Computed values

| crystal | space group | case | theory | remark | result |
|---|---|---|---|---|---|
| ZrSn₂S₆ | P3̄1m | two-dimensional structure, 1 layer | rVV10 | - | hole mass (harmonic mean over directions) 0.424 m_e |
| NiAs-type SnCu | - | Au on the Sn site (AuSn), 1 in 16 | PBEsol | - | substitution energy 0.52 eV |
| lanthanum yttriate (LaYO₃) | P6̄m2 | neutral antisite Y on the La sublattice (YLa), 45-atom cell, from the pure elements | PET-OMat-S (machine-learned potential) | - | formation energy -0.34 eV |
| SnGe₆Si | I4̄ | As on the Ge site (AsGe) (site 2 of 3), 1 in 24 | r2SCAN+rVV10 | doubtful | substitution energy 0.44 eV |
| Mg2PbMnO6 | R3 | Sb substituting for Pb, 1 in 4 | r2SCAN+rVV10 | - | net spin moment of the cell 13 μB; largest spin moment on one atom 2.916 μB |
| Ti₂MoAu | Fm3̄m | (110) surface plane, 11.1 Å film | optB88-vdW | - | work function 4.68 eV |
| Mg3AgCu2 | P4/mmm | (110) surface, 6.6 Å film | HSE06 | - | work function 3.86 eV |
| K₂Pb₂Ge₂O₇ | P3̄ | (101̄0) surface plane, 15.0 Å film | HISS | - | calculated band gap 4.25 eV |
| Mg₅CdS₆ | - | (010)-oriented slab, about 11 Å thick ({110} on the underlying cubic axes), with Se for the outermost S | HSE12s | - | calculated smallest direct gap 1.806 eV |
| Pu₂Zn₃Ga | R3̄m | - | HSE06 | doubtful: it includes the strain energy of another functional's geometry | energy of mixing from PuZn2 and PuGa2 in the Fd-3m structure -25.30 meV/atom |
| ZrNi₂Sb | P6₃/mmc | Al on the Ni site (AlNi), 1 in 16 | r2SCAN+SOC | - | density of states within about 0.4 eV of the Fermi level 0.465 states/eV per atom |
| In₇N₂P₂Sb₃ | R3m | neutral vacancy on the In sublattice (VIn) (site 5 of 7), 42-atom cell | HSE06 | - | density of states within about 0.4 eV of the Fermi level 0.225 states/eV per atom |